First-principles data

orthorhombic LaNiZn2 (space group Cmcm) | r²SCAN | average interband ε₂ between 800 and 2500 nm: 32
alpha-Li4Zn(PO4)2 | r²SCAN | me*[010]: 0.62 m_0 | electron effective mass me* at 3° from c: 0.64 m_0 | electron effective mass m* along a direction tilted 3° from the reciprocal axis a*: 0.68 m_0
tetragonal CaInBi2 (space group P4/mmm) | r2SCAN+rVV10 | Ca-site Vzz: -0.67 ×10²¹ V/m² | (Vxx − Vyy)/Vzz at the Ca site: 0.00 | modulus of the calcium nuclear quadrupole coupling e²Qq/h: 0.663 MHz | highest NQR transition frequency for Ca: 0.142 MHz | In-site Vzz: 3.50 ×10²¹ V/m² | (Vxx − Vyy)/Vzz at the In site: 0.00
orthorhombic TaNb2Sn (space group Ama2) | r²SCAN | Ta 5d electron count per atom (filled states): 4.0 | normalized first moment of the occupied Ta 5d projected density of states about EF: -1.82 eV | Nb 4d electron count per atom (filled states): 4.3 | normalized first moment of the occupied Nb 4d projected density of states about EF: -1.79 eV | Sn 5s electron count per atom (filled states): 1.2 | normalized first moment of the occupied Sn 5s projected density of states about EF: -8.40 eV
trigonal CsLiFe2I8 (space group P-3) | r2SCAN+U+rVV10 | nearest-neighbour bond length d(Fe–I): 2.55 Å | nearest-neighbour bond length d(Li–I): 2.97 Å | nearest-neighbour bond length d(Cs–I): 4.14 Å
Zr3Te4 (space group C2/m) | r2SCAN+rVV10 | volume-specific absorption cross-section σ_abs/V of a small sphere in H₂O (400–700 nm): 12 μm²/μm³ | volume-specific absorption cross-section σ_abs/V of a small sphere in H₂O (700–1350 nm): 10 μm²/μm³
1T-TiTe2 (space group P-3m1) | r2SCAN+rVV10 | maximum ρλ over the transport axes: 62.9 ×10⁻¹⁶ Ω m²
triclinic Na2Co(SeO4)2·2H2O (space group P-1) | r2SCAN+U shifted to the HSE06 gap | E_onset (direct absorption, α = 1/μm): 5.22 eV | computed absorption edge offset above Eg: 0.74 eV | E_onset (direct absorption, α = 10/μm): 5.91 eV | coefficient of direct absorption for 589 nm light: 0.00 per μm | maximum theoretical PV efficiency for a 0.5-micrometer-thick absorber (direct absorption only): 0.0 %
monoclinic Bi2MgS4 (space group C2/m) | r2SCAN shifted to the HSE06 gap+SOC | long-wavelength refractive index: 3.04 | ε∞: 9.25 | refractive index n (λ = 589 nm): 3.68 | zero-frequency electronic birefringence Δn(0): 0.213 | birefringence at 589 nm: 0.412 | E_onset (direct absorption, α = 1/μm): 1.91 eV
tetragonal SrGa3Al (space group I4mm) | r²SCAN | optical dielectric constant (real part, 633 nm): 1.6 | imaginary permittivity ε″ at 633 nm: 27
hexagonal La2MgAl3 (space group P63/mmc) | r²SCAN | formation enthalpy: -0.45 eV/atom
monoclinic Fr4RbP4 (space group Cm) | r2SCAN+rVV10 | effective mass of electrons: 0.77 m_0
hexagonal Tl2TiGe3O9 (space group P63/m) | r²SCAN | computed minimum vertical band gap in the presence of SOC: 3.05 eV
cubic Zr6Zn23As (space group Fm-3m) | r²SCAN (remark: metallic, and in good metals electrons carry most of the heat) | bulk modulus divided by modulus of rigidity: 2.02 | vl: 5.00 km/s | transverse sound velocity: 2.73 km/s | average sound velocity: 3.05 km/s | T_Debye: 364 K | κ_min: 0.94 W/mK
tetragonal KVCl4 (space group I41/amd) | r2SCAN+U+rVV10 | cell volume per atom: 31.6 Å³ per atom
orthorhombic Zr2AgN (space group Cmcm) | r²SCAN | imaginary part of the interband dielectric function at 3 eV: 11 | imaginary part of the interband dielectric function at 5 eV: 8.1